Crystal & Space group & experiment & Functional & Result \\
\hline
LaCoSb2 & P4/nmm & - & DFT-r2SCAN & mass density 7.39 g/cm³; formation energy ΔE$_{cp}$ relative to the most competing phases 85 meV per atom; atomization energy per atom 4.17 eV/atom; Fermi-level density of states 0.42 per eV per atom \\
tetragonal Ni$_{12}$Pt$_{3}$Al & P4/mmm & - & DFT-r2SCAN & mass density 11.72 g/cm³; formation energy ΔE$_{cp}$ relative to the most competing phases 39 meV per atom; atomization energy per atom 4.94 eV/atom; Fermi-level density of states 1.12 per eV per atom \\
hexagonal ScBC & P6$_{3}$/mmc & - & DFT-r2SCAN & mass density 4.20 g/cm³; formation energy ΔE$_{cp}$ relative to the most competing phases 45 meV per atom; atomization energy per atom 6.60 eV/atom; Fermi-level density of states 0.12 per eV per atom \\
DyAl & Pm-3m & DyAl (cubic): density = 6.298 g/cm³ (X-ray density) & DFT-r2SCAN & mass density 6.84 g/cm³; formation energy ΔE$_{cp}$ relative to the most competing phases 39 meV per atom; Fermi-level density of states 0.31 per eV per atom \\